Relaxed structures from a DFT study of interstitial B at the Si core of the basal 30° Shockley partial in SiC (P63mc)

They can include metastable forms and reference structures, such as a clean host or a free molecule. Learned potentials proposed many of the starting structures, and made any amorphous part.

The defect in the perfect supercell (BC448Si448, charge -1), relaxed in r2SCAN:
897
Lattice="18.6574 -20.1532 -1.5388 18.6574 20.1532 1.5388 0 0 12.3107" pbc="T T T"
Si 17.778 -17.656 -0.008
C 17.772 -15.751 -0.002
Si 15.996 -15.129 -0.002
Si 21.329 -15.118 -0.001
C 15.994 -13.235 -0.001
C 21.326 -13.227 0
Si 14.218 -12.603 -0.001
Si 19.547 -12.602 -0.001
Si 24.879 -12.595 0
C 14.217 -10.706 0
C 19.546 -10.705 -0.001
C 24.875 -10.701 -0.001
Si 10.664 -10.079 0
Si 15.993 -10.083 -0.001
Si 21.322 -10.081 -0.001
Si 26.651 -10.078 -0.001
C 10.666 -8.191 0
C 15.993 -8.193 -0.001
C 21.32 -8.191 -0.001
C 26.647 -8.19 -0.002
Si 7.112 -7.555 0.001
Si 12.442 -7.56 0
Si 17.769 -7.561 -0.001
Si 23.096 -7.559 -0.001
Si 28.423 -7.559 -0.002
C 7.119 -5.662 0.001
C 12.445 -5.665 0
C 17.77 -5.665 -0.001
C 23.094 -5.664 -0.002
C 28.418 -5.664 -0.002
Si 5.341 -5.032 0
Si 10.669 -5.04 0
Si 15.994 -5.041 0
Si 21.319 -5.04 -0.001
Si 26.643 -5.039 -0.002
Si 31.96 -5.043 -0.002
C 10.674 -3.151 0
C 15.995 -3.152 -0.001
C 21.317 -3.151 -0.001
C 26.636 -3.151 -0.002
C 31.93 -3.154 -0.001
C 5.356 -3.146 0.001
Si 3.571 -2.514 -0.011
Si 8.897 -2.519 0.001
Si 14.22 -2.52 0
Si 19.543 -2.519 -0.001
Si 24.864 -2.519 -0.002
Si 30.168 -2.52 -0.001
B 35.595 -0.735 -0.018
C 3.586 -0.613 0
C 8.899 -0.624 0.001
C 14.221 -0.625 0
C 19.544 -0.624 -0.001
C 24.866 -0.624 -0.002
C 30.19 -0.626 -0.003
Si 5.353 0.002 0.001
Si 10.672 -0.001 0
Si 15.995 0 0
Si 21.319 0.001 -0.001
C 18.665 -18.27 1.539
Si 20.443 -17.639 1.537
C 15.104 -15.746 1.539
C 20.44 -15.741 1.538
Si 18.659 -15.125 1.536
C 13.328 -13.231 1.538
C 18.659 -13.233 1.537
C 23.991 -13.226 1.539
Si 16.882 -12.604 1.537
Si 22.213 -12.598 1.538
C 11.552 -10.704 1.539
C 16.881 -10.706 1.538
C 22.211 -10.702 1.538
Si 13.329 -10.082 1.538
Si 18.657 -10.082 1.538
Si 23.986 -10.079 1.538
C 8.001 -8.189 1.54
C 13.33 -8.192 1.539
C 18.657 -8.192 1.538
C 23.983 -8.19 1.538
C 29.311 -8.192 1.538
Si 9.777 -7.558 1.539
Si 15.106 -7.561 1.538
Si 20.432 -7.56 1.538
Si 25.759 -7.559 1.537
C 9.783 -5.664 1.54
C 15.108 -5.666 1.538
C 20.431 -5.665 1.537
C 25.755 -5.664 1.537
C 31.078 -5.668 1.54
Si 8.006 -5.038 1.54
Si 13.332 -5.041 1.539
Si 18.656 -5.041 1.538
Si 23.98 -5.04 1.537
Si 29.303 -5.041 1.539
C 8.014 -3.15 1.541
C 13.334 -3.152 1.539
C 18.656 -3.151 1.538
C 23.977 -3.151 1.537
C 29.29 -3.152 1.541
Si 6.237 -2.518 1.541
Si 11.559 -2.52 1.539
Si 16.882 -2.52 1.538
Si 22.204 -2.519 1.537
Si 27.521 -2.519 1.538
C 6.241 -0.622 1.542
C 11.56 -0.625 1.539
C 16.882 -0.624 1.538
C 22.205 -0.624 1.538
C 27.528 -0.625 1.537
Si 2.706 0.007 1.547
Si 8.011 0 1.54
Si 13.334 -0.001 1.539
Si 18.657 0.001 1.538
Si 23.981 0.001 1.537
Si 29.309 -0.003 1.537
C 2.688 1.896 1.541
C 8.01 1.89 1.54
C 13.334 1.888 1.539
C 18.659 1.89 1.538
C 23.984 1.89 1.538
C 29.314 1.887 1.537
C 34.651 1.874 1.542
Si 4.458 2.523 1.539
Si 9.783 2.519 1.539
Si 15.109 2.521 1.538
Si 20.434 2.523 1.538
Si 25.762 2.521 1.537
Si 31.096 2.512 1.536
C 4.453 4.419 1.538
C 9.78 4.414 1.539
C 15.108 4.415 1.539
C 20.435 4.417 1.538
C 25.763 4.415 1.538
C 31.095 4.409 1.538
Si 8.003 5.038 1.539
Si 13.331 5.039 1.539
Si 18.659 5.043 1.539
Si 23.988 5.041 1.538
Si 29.32 5.034 1.538
C 7.999 6.927 1.538
C 13.329 6.927 1.538
C 18.659 6.931 1.539
C 23.988 6.929 1.539
C 29.32 6.924 1.538
Si 11.551 7.557 1.538
Si 16.883 7.563 1.539
Si 22.212 7.563 1.539
Si 27.544 7.557 1.538
C 11.547 9.45 1.538
C 16.882 9.457 1.539
C 22.213 9.457 1.54
C 27.544 9.451 1.539
Si 13.323 10.074 1.538
Si 18.658 10.09 1.54
Si 23.99 10.081 1.54
C 13.316 11.959 1.538
C 18.658 11.979 1.542
C 23.993 11.966 1.54
Si 15.092 12.588 1.54
Si 20.439 12.617 1.542
C 15.077 14.474 1.541
C 20.447 14.508 1.546
Si 16.311 17.568 1.483
Si 32.79 -2.525 1.572
C 0.953 -0.618 1.564
C 32.849 -0.633 1.553
Si 34.669 -0.037 1.575
Si 18.674 15.169 1.564
C 18.934 17.027 1.627
Si 17.773 -17.643 3.076
C 17.771 -15.745 3.077
Si 15.994 -15.124 3.076
Si 21.326 -15.12 3.077
C 15.994 -13.232 3.077
C 21.325 -13.229 3.077
Si 14.217 -12.601 3.076
Si 19.547 -12.602 3.076
Si 24.878 -12.597 3.077
C 14.217 -10.705 3.077
C 19.546 -10.705 3.077
C 24.875 -10.702 3.077
Si 10.664 -10.079 3.078
Si 15.993 -10.083 3.077
Si 21.321 -10.081 3.077
Si 26.651 -10.079 3.077
C 10.666 -8.191 3.078
C 15.994 -8.192 3.077
C 21.32 -8.191 3.076
C 26.647 -8.19 3.076
Si 7.113 -7.556 3.079
Si 12.442 -7.56 3.078
Si 17.769 -7.561 3.077
Si 23.095 -7.559 3.076
Si 28.423 -7.56 3.077
C 7.121 -5.664 3.081
C 12.445 -5.665 3.078
C 17.77 -5.665 3.077
C 23.093 -5.664 3.075
C 28.416 -5.666 3.076
Si 5.345 -5.036 3.083
Si 10.669 -5.04 3.078
Si 15.995 -5.041 3.077
Si 21.318 -5.04 3.076
Si 26.642 -5.04 3.076
Si 31.964 -5.049 3.084
C 10.675 -3.151 3.079
C 15.996 -3.152 3.077
C 21.316 -3.151 3.076
C 26.635 -3.151 3.077
C 31.932 -3.162 3.1
C 5.373 -3.149 3.094
Si 3.605 -2.516 3.101
Si 8.899 -2.519 3.08
Si 14.221 -2.52 3.077
Si 19.542 -2.519 3.076
Si 24.863 -2.519 3.076
Si 30.172 -2.521 3.087
C 3.59 -0.62 3.09
C 8.9 -0.624 3.079
C 14.222 -0.625 3.077
C 19.543 -0.624 3.077
C 24.866 -0.624 3.076
C 30.188 -0.627 3.081
C 35.55 -0.639 3.114
Si 0.018 -0.008 3.076
Si 5.355 0.002 3.084
Si 10.673 -0.001 3.078
Si 15.996 0 3.077
Si 21.319 0.001 3.076
Si 26.644 0 3.076
Si 31.971 -0.004 3.08
C 5.348 1.892 3.079
C 10.672 1.889 3.078
C 15.997 1.889 3.077
C 21.321 1.89 3.076
C 26.648 1.889 3.076
C 31.979 1.885 3.078
Si 7.12 2.521 3.079
Si 12.446 2.52 3.078
Si 17.772 2.522 3.077
Si 23.097 2.522 3.076
Si 28.427 2.518 3.076
Si 33.764 2.508 3.075
C 7.116 4.416 3.078
C 12.444 4.414 3.078
C 17.772 4.417 3.077
C 23.099 4.417 3.077
C 28.428 4.413 3.076
Si 5.337 5.038 3.078
Si 10.667 5.038 3.078
Si 15.995 5.041 3.077
Si 21.323 5.043 3.077
Si 26.653 5.039 3.076
Si 31.986 5.031 3.076
C 10.663 6.926 3.077
C 15.994 6.929 3.077
C 21.323 6.931 3.078
C 26.654 6.927 3.077
Si 8.886 7.557 3.077
Si 14.217 7.558 3.077
Si 19.547 7.565 3.078
Si 24.878 7.56 3.078
Si 30.209 7.554 3.077
C 8.882 9.451 3.077
C 14.214 9.451 3.077
C 19.547 9.459 3.078
C 24.879 9.454 3.079
Si 10.658 10.074 3.077
Si 15.992 10.079 3.078
Si 21.324 10.085 3.079
Si 26.656 10.077 3.078
C 15.988 11.964 3.08
C 21.326 11.972 3.08
Si 12.43 12.592 3.078
Si 17.767 12.608 3.08
Si 23.106 12.601 3.08
C 17.755 14.503 3.086
C 23.118 14.49 3.082
Si 15.961 15.076 3.093
Si 21.344 15.126 3.087
C 15.882 16.939 3.139
C 21.414 17.003 3.119
Si 19.667 17.651 3.151
C 18.662 -18.268 4.617
Si 20.44 -17.639 4.617
C 15.103 -15.744 4.615
C 20.438 -15.741 4.616
Si 18.659 -15.122 4.616
C 13.328 -13.23 4.615
C 18.659 -13.231 4.615
C 23.991 -13.227 4.615
Si 16.882 -12.602 4.616
Si 22.212 -12.599 4.615
C 11.552 -10.703 4.616
C 16.881 -10.705 4.616
C 22.21 -10.703 4.615
Si 13.329 -10.081 4.616
Si 18.657 -10.082 4.616
Si 23.986 -10.079 4.615
C 8.001 -8.189 4.618
C 13.33 -8.192 4.616
C 18.657 -8.192 4.616
C 23.982 -8.19 4.615
C 29.31 -8.193 4.615
Si 9.778 -7.559 4.617
Si 15.106 -7.561 4.616
Si 20.432 -7.56 4.615
Si 25.758 -7.559 4.614
C 9.783 -5.664 4.618
C 15.108 -5.666 4.616
C 20.431 -5.665 4.615
C 25.753 -5.665 4.613
C 31.076 -5.671 4.619
Si 8.007 -5.038 4.619
Si 13.333 -5.041 4.617
Si 18.656 -5.041 4.615
Si 23.979 -5.04 4.614
Si 29.302 -5.043 4.616
C 8.02 -3.15 4.622
C 13.336 -3.152 4.616
C 18.656 -3.151 4.615
C 23.974 -3.151 4.613
C 29.289 -3.155 4.619
Si 6.246 -2.517 4.626
Si 11.561 -2.52 4.617
Si 16.882 -2.52 4.616
Si 22.202 -2.519 4.614
Si 27.52 -2.52 4.617
Si 32.861 -2.525 4.617
C 0.904 -0.623 4.622
C 6.244 -0.622 4.621
C 11.562 -0.625 4.616
C 16.882 -0.624 4.616
C 22.204 -0.623 4.615
C 27.527 -0.625 4.616
C 32.866 -0.63 4.615
Si 2.681 -0.002 4.62
Si 8.013 0 4.619
Si 13.335 -0.001 4.616
Si 18.657 0.001 4.616
Si 23.98 0.001 4.614
Si 29.306 -0.002 4.616
Si 34.653 -0.012 4.627
C 2.676 1.889 4.617
C 8.01 1.89 4.617
C 13.335 1.889 4.616
C 18.659 1.89 4.616
C 23.983 1.89 4.615
C 29.312 1.888 4.615
C 34.65 1.881 4.617
Si 4.451 2.518 4.617
Si 9.783 2.52 4.617
Si 15.109 2.521 4.616
Si 20.434 2.523 4.616
Si 25.761 2.521 4.614
Si 31.094 2.516 4.615
C 4.449 4.415 4.616
C 9.78 4.415 4.616
C 15.108 4.415 4.616
C 20.436 4.417 4.616
C 25.763 4.416 4.615
C 31.093 4.412 4.615
Si 8.002 5.038 4.616
Si 13.331 5.038 4.616
Si 18.66 5.042 4.616
Si 23.988 5.041 4.616
Si 29.319 5.036 4.615
C 7.999 6.926 4.616
C 13.329 6.926 4.616
C 18.659 6.93 4.617
C 23.988 6.929 4.617
C 29.319 6.925 4.616
Si 11.551 7.556 4.616
Si 16.883 7.561 4.617
Si 22.212 7.563 4.617
Si 27.543 7.557 4.616
C 11.547 9.449 4.615
C 16.881 9.454 4.617
C 22.212 9.457 4.618
C 27.544 9.452 4.617
Si 13.324 10.072 4.616
Si 18.658 10.084 4.617
Si 23.99 10.08 4.618
C 13.317 11.957 4.617
C 18.657 11.971 4.618
C 23.993 11.966 4.62
Si 15.095 12.585 4.624
Si 20.436 12.605 4.619
C 15.081 14.467 4.632
C 20.439 14.497 4.62
Si 18.658 15.126 4.621
C 18.669 17.011 4.631
Si 16.882 17.629 4.61
C 26.626 -3.152 6.149
C 31.966 -3.156 6.15
Si 17.772 -17.641 6.157
C 17.77 -15.743 6.154
Si 15.993 -15.122 6.154
Si 21.326 -15.118 6.155
C 15.993 -13.231 6.154
C 21.325 -13.228 6.154
Si 14.217 -12.601 6.155
Si 19.547 -12.602 6.155
Si 24.878 -12.596 6.154
C 14.217 -10.705 6.155
C 19.546 -10.705 6.155
C 24.875 -10.701 6.154
Si 10.664 -10.079 6.156
Si 15.993 -10.082 6.155
Si 21.321 -10.08 6.154
Si 26.65 -10.079 6.154
C 10.666 -8.191 6.156
C 15.994 -8.192 6.155
C 21.32 -8.191 6.154
C 26.645 -8.191 6.153
Si 7.111 -7.555 6.157
Si 12.442 -7.561 6.155
Si 17.769 -7.561 6.155
Si 23.095 -7.559 6.154
Si 28.421 -7.561 6.153
C 7.116 -5.661 6.157
C 12.446 -5.665 6.156
C 17.77 -5.665 6.154
C 23.093 -5.664 6.153
C 28.411 -5.669 6.151
Si 5.337 -5.034 6.159
Si 10.671 -5.04 6.156
Si 15.995 -5.041 6.155
Si 21.318 -5.04 6.154
Si 26.638 -5.041 6.152
Si 31.973 -5.043 6.153
C 10.678 -3.152 6.156
C 15.996 -3.152 6.155
C 21.316 -3.151 6.154
C 5.348 -3.146 6.158
Si 3.565 -2.516 6.163
Si 8.904 -2.519 6.157
Si 14.221 -2.52 6.155
Si 19.542 -2.519 6.154
Si 24.858 -2.519 6.151
Si 30.189 -2.522 6.15
C 3.574 -0.622 6.156
C 8.905 -0.624 6.155
C 14.222 -0.625 6.155
C 19.543 -0.624 6.154
C 24.863 -0.624 6.152
C 30.195 -0.627 6.152
C 35.54 -0.63 6.158
Si 0.008 -0.008 6.159
Si 5.348 0 6.156
Si 10.675 0 6.155
Si 15.996 0 6.155
Si 21.319 0.001 6.154
Si 26.639 0.001 6.152
Si 31.979 -0.006 6.153
C 5.343 1.89 6.155
C 10.673 1.889 6.155
C 15.997 1.889 6.155
C 21.321 1.89 6.154
C 26.646 1.89 6.153
C 31.98 1.885 6.152
Si 7.118 2.519 6.155
Si 12.447 2.52 6.155
Si 17.772 2.522 6.155
Si 23.098 2.522 6.154
Si 28.425 2.52 6.152
Si 33.763 2.511 6.155
C 7.115 4.415 6.155
C 12.445 4.414 6.155
C 17.772 4.416 6.155
C 23.099 4.417 6.155
C 28.427 4.415 6.153
Si 5.335 5.037 6.155
Si 10.667 5.038 6.155
Si 15.996 5.04 6.155
Si 21.323 5.042 6.155
Si 26.652 5.039 6.154
Si 31.985 5.033 6.153
C 10.664 6.926 6.155
C 15.994 6.927 6.155
C 21.324 6.93 6.156
C 26.653 6.928 6.155
Si 8.886 7.557 6.154
Si 14.217 7.557 6.155
Si 19.547 7.563 6.156
Si 24.877 7.561 6.156
Si 30.209 7.555 6.155
C 14.215 9.45 6.155
C 8.882 9.451 6.154
C 19.547 9.457 6.157
C 24.878 9.454 6.157
Si 10.658 10.073 6.154
Si 15.993 10.075 6.157
Si 21.324 10.083 6.157
Si 26.656 10.077 6.156
C 15.991 11.959 6.158
C 21.324 11.97 6.158
Si 12.43 12.59 6.156
Si 17.768 12.601 6.158
Si 23.102 12.601 6.158
C 17.766 14.493 6.16
C 23.107 14.494 6.158
Si 15.984 15.111 6.158
Si 21.327 15.122 6.16
C 15.984 16.996 6.152
C 21.337 17.009 6.164
Si 19.55 17.637 6.171
C 18.665 -18.264 7.691
Si 20.445 -17.635 7.696
C 15.102 -15.743 7.691
C 20.44 -15.738 7.694
Si 18.659 -15.125 7.695
C 13.327 -13.23 7.693
C 18.659 -13.232 7.694
C 23.992 -13.224 7.692
Si 16.882 -12.603 7.694
Si 22.213 -12.597 7.693
C 11.552 -10.703 7.694
C 16.881 -10.706 7.694
C 22.21 -10.702 7.693
Si 13.329 -10.082 7.694
Si 18.657 -10.082 7.694
Si 23.986 -10.079 7.693
C 8.001 -8.188 7.695
C 13.33 -8.192 7.694
C 18.657 -8.192 7.693
C 23.983 -8.19 7.693
C 29.309 -8.193 7.691
Si 9.777 -7.558 7.695
Si 15.106 -7.561 7.694
Si 20.432 -7.56 7.693
Si 25.758 -7.559 7.692
C 9.783 -5.664 7.694
C 15.108 -5.666 7.694
C 20.432 -5.665 7.693
C 25.753 -5.665 7.692
C 31.072 -5.673 7.683
Si 8.006 -5.038 7.695
Si 13.333 -5.041 7.694
Si 18.657 -5.041 7.693
Si 23.979 -5.04 7.692
Si 29.299 -5.042 7.685
C 13.336 -3.152 7.695
C 18.656 -3.151 7.693
C 23.975 -3.15 7.692
C 29.274 -3.155 7.674
C 8.018 -3.15 7.692
Si 6.242 -2.517 7.693
Si 11.561 -2.52 7.695
Si 16.882 -2.52 7.694
Si 22.202 -2.519 7.693
Si 27.513 -2.519 7.682
Si 32.857 -2.525 7.689
C 0.905 -0.626 7.69
C 6.248 -0.622 7.688
C 11.562 -0.625 7.695
C 16.882 -0.624 7.694
C 22.204 -0.623 7.693
C 27.522 -0.624 7.687
C 32.863 -0.628 7.689
Si 2.682 -0.003 7.694
Si 8.015 0.001 7.691
Si 13.335 0 7.694
Si 18.657 0.001 7.694
Si 23.98 0.001 7.692
Si 29.3 0 7.685
Si 34.654 -0.015 7.691
C 2.676 1.89 7.694
C 8.011 1.89 7.692
C 13.335 1.889 7.694
C 18.659 1.89 7.694
C 23.984 1.89 7.693
C 29.31 1.889 7.689
C 34.649 1.881 7.693
Si 4.452 2.519 7.695
Si 9.784 2.52 7.693
Si 15.109 2.521 7.694
Si 20.435 2.522 7.694
Si 25.761 2.521 7.692
Si 31.091 2.518 7.689
C 4.449 4.416 7.694
C 9.781 4.415 7.693
C 15.108 4.415 7.694
C 20.436 4.417 7.694
C 25.763 4.416 7.693
C 31.093 4.413 7.691
Si 8.003 5.038 7.693
Si 13.331 5.038 7.694
Si 18.66 5.042 7.694
Si 23.988 5.041 7.694
Si 29.318 5.037 7.692
C 7.999 6.927 7.693
C 13.329 6.926 7.694
C 18.66 6.93 7.695
C 23.988 6.929 7.694
C 29.319 6.926 7.693
Si 11.551 7.557 7.694
Si 16.883 7.559 7.694
Si 22.212 7.563 7.695
Si 27.543 7.558 7.694
C 11.548 9.45 7.693
C 16.882 9.45 7.694
C 22.212 9.457 7.696
C 27.544 9.452 7.695
Si 13.326 10.074 7.693
Si 18.658 10.083 7.696
Si 23.989 10.081 7.696
C 13.321 11.959 7.693
C 18.657 11.969 7.698
C 23.991 11.968 7.697
Si 15.1 12.594 7.695
Si 20.435 12.604 7.698
C 15.093 14.486 7.694
C 20.436 14.496 7.7
Si 18.654 15.119 7.703
C 18.658 17.004 7.704
Si 16.873 17.627 7.704
Si 17.775 -17.656 9.238
C 17.772 -15.75 9.233
Si 15.995 -15.129 9.233
Si 21.331 -15.117 9.232
C 15.994 -13.234 9.232
C 21.327 -13.226 9.232
Si 14.218 -12.603 9.232
Si 19.547 -12.602 9.232
Si 24.878 -12.595 9.232
C 14.217 -10.706 9.233
C 19.546 -10.705 9.232
C 24.875 -10.701 9.232
Si 10.664 -10.079 9.233
Si 15.993 -10.083 9.233
Si 21.322 -10.081 9.232
Si 26.651 -10.078 9.232
C 10.666 -8.191 9.233
C 15.994 -8.193 9.233
C 21.32 -8.191 9.232
C 26.647 -8.19 9.231
Si 7.112 -7.555 9.234
Si 12.442 -7.56 9.233
Si 17.769 -7.561 9.232
Si 23.095 -7.559 9.232
Si 28.423 -7.559 9.23
C 7.118 -5.662 9.233
C 12.445 -5.665 9.233
C 17.77 -5.665 9.232
C 23.093 -5.664 9.232
C 28.416 -5.665 9.228
Si 5.34 -5.031 9.236
Si 10.669 -5.04 9.233
Si 15.995 -5.041 9.233
Si 21.318 -5.04 9.232
Si 26.641 -5.039 9.229
Si 31.955 -5.046 9.217
C 10.674 -3.151 9.233
C 15.996 -3.152 9.233
C 21.317 -3.151 9.232
C 26.634 -3.151 9.228
C 31.889 -3.16 9.18
C 5.364 -3.146 9.224
Si 3.584 -2.513 9.232
Si 8.898 -2.519 9.233
Si 14.221 -2.52 9.233
Si 19.543 -2.519 9.232
Si 24.863 -2.519 9.23
Si 30.149 -2.519 9.204
C 3.604 -0.615 9.214
C 8.9 -0.624 9.232
C 14.222 -0.625 9.233
C 19.543 -0.624 9.232
C 24.865 -0.624 9.231
C 30.176 -0.624 9.219
C 35.55 -0.636 9.206
Si 0.025 -0.003 9.238
Si 5.361 0.003 9.224
Si 10.672 -0.001 9.233
Si 15.996 0 9.233
Si 21.319 0.001 9.232
Si 26.643 0 9.23
Si 31.958 0 9.217
C 5.352 1.895 9.23
C 10.672 1.889 9.232
C 15.997 1.889 9.233
C 21.321 1.89 9.232
C 26.648 1.889 9.231
C 31.974 1.889 9.225
Si 7.122 2.522 9.231
Si 12.446 2.52 9.233
Si 17.772 2.522 9.233
Si 23.098 2.522 9.232
Si 28.427 2.519 9.23
Si 33.76 2.512 9.23
C 7.118 4.417 9.232
C 12.444 4.414 9.233
C 17.772 4.416 9.233
C 23.099 4.417 9.232
C 28.428 4.414 9.231
Si 5.339 5.041 9.231
Si 10.667 5.038 9.232
Si 15.995 5.04 9.233
Si 21.323 5.043 9.233
Si 26.653 5.039 9.232
Si 31.985 5.032 9.231
C 10.663 6.926 9.232
C 15.994 6.928 9.234
C 21.323 6.931 9.234
C 26.654 6.927 9.233
Si 8.886 7.557 9.232
Si 14.217 7.557 9.233
Si 19.547 7.565 9.235
Si 24.877 7.561 9.233
Si 30.209 7.554 9.232
C 14.214 9.45 9.232
C 8.882 9.451 9.232
C 19.546 9.459 9.237
C 24.878 9.454 9.234
Si 10.658 10.073 9.232
Si 15.993 10.075 9.232
Si 21.324 10.085 9.236
Si 26.655 10.077 9.234
C 15.99 11.957 9.23
C 21.324 11.971 9.237
Si 12.428 12.59 9.228
Si 17.766 12.604 9.238
Si 23.102 12.603 9.236
C 17.762 14.492 9.242
C 23.105 14.495 9.236
Si 15.983 15.118 9.234
Si 21.325 15.125 9.241
C 15.981 17.002 9.244
C 21.337 17.01 9.235
Si 19.549 17.631 9.246
Si 32.733 -2.526 10.707
C 1.008 -0.562 10.725
C 32.826 -0.63 10.739
Si 34.644 -0.024 10.726
C 15.072 14.461 10.748
C 18.687 -18.271 10.771
Si 20.454 -17.633 10.769
C 15.105 -15.751 10.772
C 20.445 -15.735 10.771
Si 18.662 -15.127 10.771
C 13.328 -13.233 10.771
C 18.66 -13.233 10.771
C 23.993 -13.223 10.772
Si 16.883 -12.604 10.771
Si 22.213 -12.597 10.771
C 11.552 -10.704 10.772
C 16.881 -10.707 10.771
C 22.211 -10.702 10.771
Si 13.329 -10.082 10.771
Si 18.657 -10.083 10.771
Si 23.986 -10.079 10.771
C 8.001 -8.189 10.773
C 13.33 -8.192 10.772
C 18.657 -8.192 10.771
C 23.983 -8.19 10.771
C 29.31 -8.191 10.77
Si 9.777 -7.558 10.772
Si 15.106 -7.561 10.771
Si 20.432 -7.56 10.771
Si 25.759 -7.559 10.77
C 9.782 -5.664 10.772
C 15.108 -5.666 10.771
C 20.432 -5.665 10.771
C 25.756 -5.664 10.77
C 31.077 -5.667 10.766
Si 8.005 -5.038 10.772
Si 13.332 -5.041 10.772
Si 18.657 -5.041 10.771
Si 23.981 -5.039 10.77
Si 29.303 -5.039 10.767
C 13.334 -3.152 10.772
C 18.656 -3.151 10.771
C 23.977 -3.15 10.77
C 29.288 -3.151 10.764
C 8.014 -3.15 10.772
Si 6.236 -2.518 10.77
Si 11.559 -2.52 10.772
Si 16.882 -2.52 10.771
Si 22.204 -2.519 10.77
Si 27.52 -2.519 10.768
C 6.241 -0.621 10.77
C 11.56 -0.625 10.772
C 16.882 -0.624 10.772
C 22.205 -0.624 10.771
C 27.526 -0.624 10.769
Si 2.736 0.028 10.751
Si 8.011 0 10.772
Si 13.334 -0.001 10.772
Si 18.657 0.001 10.771
Si 23.981 0.001 10.77
Si 29.306 -0.002 10.767
C 2.703 1.915 10.768
C 8.01 1.891 10.771
C 13.334 1.889 10.772
C 18.659 1.89 10.771
C 23.984 1.89 10.771
C 29.313 1.887 10.769
C 34.642 1.882 10.763
Si 4.466 2.533 10.77
Si 9.783 2.52 10.771
Si 15.109 2.521 10.772
Si 20.434 2.523 10.771
Si 25.762 2.521 10.77
Si 31.095 2.513 10.77
C 4.458 4.426 10.771
C 9.781 4.415 10.771
C 15.108 4.415 10.772
C 20.435 4.417 10.772
C 25.763 4.415 10.771
C 31.095 4.41 10.771
Si 8.003 5.039 10.771
Si 13.331 5.039 10.772
Si 18.66 5.042 10.772
Si 23.988 5.041 10.771
Si 29.32 5.035 10.771
C 7.999 6.927 10.771
C 13.329 6.926 10.772
C 18.659 6.93 10.773
C 23.988 6.929 10.772
C 29.32 6.924 10.771
Si 11.55 7.556 10.771
Si 16.883 7.562 10.773
Si 22.212 7.564 10.773
Si 27.544 7.557 10.772
C 11.546 9.449 10.771
C 16.881 9.455 10.773
C 22.212 9.457 10.774
C 27.544 9.452 10.772
Si 13.323 10.072 10.771
Si 18.657 10.089 10.777
Si 23.99 10.081 10.773
C 13.315 11.955 10.769
C 18.654 11.978 10.78
C 23.992 11.968 10.774
Si 15.091 12.583 10.761
Si 20.436 12.61 10.778
C 20.436 14.498 10.78
Si 18.659 15.133 10.782
C 18.667 16.996 10.775
Si 16.886 17.628 10.827
C 15.757 16.92 12.188
Si 0.097 -0.037 12.284
Si 26.644 0 12.309
Si 31.98 -0.011 12.305
C 5.351 1.894 12.311
C 10.672 1.889 12.311
C 15.996 1.889 12.31
C 21.321 1.89 12.31
C 26.648 1.889 12.309
C 31.981 1.88 12.309
Si 7.121 2.521 12.311
Si 12.445 2.52 12.311
Si 17.771 2.522 12.31
Si 23.098 2.522 12.31
Si 28.428 2.517 12.309
Si 33.766 2.498 12.31
C 7.118 4.417 12.311
C 12.444 4.414 12.311
C 17.772 4.417 12.311
C 23.099 4.417 12.31
C 28.429 4.413 12.309
Si 5.34 5.042 12.311
Si 10.666 5.038 12.31
Si 15.995 5.041 12.311
Si 21.323 5.043 12.31
Si 26.654 5.038 12.31
Si 31.988 5.029 12.31
C 10.663 6.926 12.31
C 15.994 6.929 12.311
C 21.323 6.931 12.311
C 26.654 6.927 12.31
Si 8.886 7.557 12.31
Si 14.217 7.559 12.31
Si 19.547 7.565 12.312
Si 24.878 7.56 12.311
Si 30.21 7.553 12.31
C 8.882 9.451 12.31
C 14.215 9.453 12.31
C 19.547 9.46 12.313
C 24.879 9.454 12.311
Si 10.658 10.074 12.309
Si 15.993 10.082 12.31
Si 21.324 10.086 12.313
Si 26.656 10.077 12.311
C 15.988 11.97 12.309
C 21.325 11.972 12.315
Si 12.43 12.592 12.307
Si 17.765 12.623 12.321
Si 23.102 12.606 12.313
C 17.751 14.533 12.329
C 23.109 14.496 12.313
Si 15.938 15.079 12.288
Si 21.331 15.151 12.31
C 21.367 17.024 12.283
Si 19.529 17.707 12.32
C 17.909 18.028 13.388
